formula & space group & system & theory & remark & result \\
\hline
B2 VRu & - & Ti_V, site fraction 1/16 & PBEsol & - & density of states within about 0.4 eV of the Fermi energy 1.585 states/eV per atom \\
La₆AgGa & I4/mmm, no. 139 & - & r2SCAN & - & computed band gap E_g 0.00 eV \\
BaNiSn & P213 & - & PBEsol & without LO-TO splitting & top zone-centre optical mode 240 cm⁻¹ \\
Hf₂TaAu & P4/mmm, no. 123 & (110) surface plane, slab thickness = 11.8 Å & HSE06 & doubtful: it includes the strain energy of another functional's geometry & surface energy σ 1.96 J/m2 \\
Mg2ZrRh & I4/mmm & (100) surface, 10.7 Å film & r2SCAN & - & density of states within about 0.2 eV of the Fermi energy 0.693 states/eV per atom \\
PdAuSn4 & P4/mmm & - & AM05 & - & density of states within about 0.4 eV of the Fermi energy 0.436 states/eV per atom \\
InGa3N3As & Cm & (010) surface, 8.7 Å film & r²SCAN+D4 & - & VBM depth below vacuum 5.03 eV \\
TiMnO₄ & Cccm, no. 66 & - & r2SCAN & - & highest spin magnetic moment among all atomic sites 2.605 μ_B \\
TaVW4 & P4/mmm & (110) surface, 6.7 Å film & HSE12+SOC & - & computed band gap E_g 0.00 eV \\
ScInTe2 & R3m & Bi substituting for Te (site 1 of 2), 1 in 14 & r2SCAN & - & substitution energy E_sub 1.63 eV \\
Mg₂AuGaSe₄ & I-42m, no. 121 & (100) surface plane, slab thickness = 8.9 Å & PET-OMat-S (machine-learned potential) & - & surface energy σ 0.50 J/m2 \\
SrRh2P2 & I4/mmm & As substituting for P, 1 in 10 & r2SCAN & - & substitution energy E_sub 0.36 eV \\
Ga₃N₂P & P3m1, no. 156 & neutral V_Ga (next to 1 N), 24 atoms per supercell, pure elements as reference & TM & doubtful: it includes the strain energy of another functional's geometry & defect formation energy 1.45 eV \\
Fe₁₅Si & Pm-3m, no. 221 & neutral Si_Fe (site 1 of 4), periodic cell with 32 atoms & r²SCAN+rVV10 & - & density of states within about 0.4 eV of the Fermi energy 0.522 states/eV per atom; spin polarisation of the electronic states near the Fermi level -30.70 %; total magnetic moment per cell 74.27 μ_B; highest spin magnetic moment among all atomic sites 2.771 μ_B \\
BiSF & P63mc & neutral F vacancy, 24-atom cell & HSE06 & doubtful: the moment doesn't fit the electron count, so bands are partly filled on this k-mesh & computed largest spacing between adjacent energy levels near the Fermi level 0.937 eV; computed ε(lowest unoccupied) − ε(highest occupied) 0.000 eV; total magnetic moment per cell 0.750 μ_B; highest spin magnetic moment among all atomic sites 0.116 μ_B \\
MgTl₂Cl₄ & C2/m, no. 12 & (001) surface plane, slab thickness = 15.1 Å & r2SCAN & - & VBM depth below vacuum 6.39 eV \\